First-principles data

crystal  case  theory  remark  result
gas-phase reaction SiH3(NEt2) → SiH3(NHEt) + C2H4  -  transition-state theory on PBE0-D3(BJ)  not checked against measurements  base-10 logarithm of the high-pressure limiting rate constant (in s⁻¹) at 200 °C -18.1; base-10 logarithm of the high-pressure limiting rate constant (in s⁻¹) at 300 °C -12.6; base-10 logarithm of the high-pressure limiting rate constant (in s⁻¹) at 400 °C -8.7
amorphous multicomponent oxide with In, Ga and Zn cations in a mole ratio of 3:1:1  O atom (of a hydroxyl; neighbours Ga at 2.04 Å (which has 5 O), In at 2.28 Å (5 O), In at 2.34 Å (6 O); H at 0.979 Å; 0.98 Å from the defect) at interstitial H (charge +1; as a hydroxyl; nearest metals Ga at 2.5 Å, Zn at 2.6 Å, In at 2.7 Å, In at 2.9 Å and In at 3.1 Å)  r2SCAN  not checked against measurements; a learned potential made the glass; without the cell's charged background, about 0.2 eV higher per unit of positive charge; with the core hole its sign may differ  initial-state oxygen 1s core-electron binding energy minus its mean value in the film without defects 1.36 eV; initial-state ΔBE(O 1s) vs. the same atom without the defect 1.40 eV
monoclinic hafnium dioxide  Hf-site Ni (NiHf), spin state with total moment 1 μB for defect charge +1 and 2 μB for defect charge 0  DD-r2SCAN  the same atoms are lower as another defect; the spin is unsure; such values missed their lab check  emission FWHM at 0 K for electron capture in charge state +1 0.62 eV
4H-silicon carbide  vacancy–Ge defect pair (VSi–GeSi), at the global minimum of its migration energy profile  HSE06  a rival form or path lies close; the pair may not be bound; the supercell may bias an open shell's anisotropy; not checked against measurements  lowest principal value of the force dipole tensor at defect charge q = -2, Fermi level at the top of the valence band (positive when it dilates the crystal) 5.0 eV; intermediate principal double-force moment of the defect (elastic dipole, positive = expansive), charge -2, Fermi level at the top of the valence band 5.8 eV; highest elastic dipole principal value for the defect with charge -2, Fermi level at the top of the valence band (expansion positive) 17.8 eV
gas-phase reaction SnH3(vinyl) → SnH4 + C2H2  -  PBE0-D3(BJ)  not checked against measurements  reaction enthalpy ΔH_r at T = 298 K 171.5 kJ/mol; reaction entropy at 298 K and 1 bar 115 J/(mol K)
process HF + SiH(OH)(GeH₃)₂ → SiF(OH)(GeH₃)₂ + H₂ in the aqueous phase  1 M undissociated species in pure water, implicit solvent only  PBE0-D3(BJ)/SMD//B3LYP-D4  checked against only a few measurements; the continuum hydrates HF too weakly  Gibbs free energy change for the reaction at 25 °C -98.8 kJ/mol
yttrium aluminum garnet (Y₃Al₅O₁₂)  Y-site Si (SiY)  DD-RSH-CAM  this method missed its lab check  most positive stable charge state 1 e; lowest stable defect charge state -1 e
amorphous multicomponent oxide with In, Ga and Zn cations in a mole ratio of 4:1:1  O atom (bonded to 3 In and 1 Ga; 3.35 Å from the defect) at an O vacancy (charge 0; the missing O was bonded to 3 In and 1 Zn; nearest metals In at 1.9 Å, In at 2.0 Å, In at 2.4 Å, Zn at 2.7 Å and Ga at 3.6 Å)  r2SCAN  such values missed their lab check; a learned potential made the glass; it may ionize in a larger cell  ¹⁷O quadrupole coupling constant (C_Q) -3.22 MHz; electric-field-gradient (EFG) asymmetry η 0.70